Calculated properties

* TaNbO5 (P21/m), at 16 GPa: PBEsol distance from niobium to the furthest atom in its first coordination sphere 2.146 Å, ΔV/V0 -6.746 %
* ordered Ta0.8Nb0.2N (Amm2), ε_biax = -2% in the (001) plane: PBEsol distance from niobium to the furthest atom in its first coordination sphere 2.225 Å, relative change in the (001) interplanar spacing 1.162 %
* Nb3WO8 (Immm), external pressure of 5 GPa: PBEsol distance from niobium to the furthest atom in its first coordination sphere 2.064 Å, ΔV/V0 -1.798 %
* Nb2CN (Pmmn), -1% uniaxial strain along [001]: PBEsol distance from niobium to the furthest atom in its first coordination sphere 2.245 Å, mean transverse strain ε_trans 0.292 %
* TaMoNbWN4 (Pmm2): r²SCAN distance from niobium to the furthest atom in its first coordination sphere 2.225 Å
* ordered Ta0.25Nb0.75P (C2), ε_biax = +3% in the (001) plane: PBEsol distance from niobium to the furthest atom in its first coordination sphere 2.606 Å, relative change in the (001) interplanar spacing -1.217 %
* TaNbSb2 (Imm2), -0.8% biaxial strain in the (100) plane: PBEsol distance from niobium to the furthest atom in its first coordination sphere 2.779 Å, relative change in the (100) interplanar spacing 1.019 %
* ScNbH2 (Pmmm), +0.8% uniaxial strain along [100]: PBE distance from niobium to the furthest atom in its first coordination sphere 1.931 Å, mean transverse strain ε_trans -0.173 %
* NbVN2 (Pmm2), uniaxial strain ε = -1% along [100]: PBEsol distance from niobium to the furthest atom in its first coordination sphere 2.240 Å, mean transverse strain ε_trans 0.217 %
* ordered Ta0.5Nb0.5N (Cm), uniaxial strain ε = +1.2% along [001]: LDA distance from niobium to the furthest atom in its first coordination sphere 2.157 Å, mean transverse strain ε_trans -0.308 %
* Nb6AsP5 (Imm2), uniaxial strain ε = +2.4% along [010]: PBEsol distance from niobium to the furthest atom in its first coordination sphere 2.594 Å, mean transverse strain ε_trans -0.763 %
* Hf2ZrNbO8 (Pmm2), ε_biax = +0.8% in the (001) plane: PBEsol distance from niobium to the furthest atom in its first coordination sphere 2.044 Å, relative change in the (001) interplanar spacing -0.371 %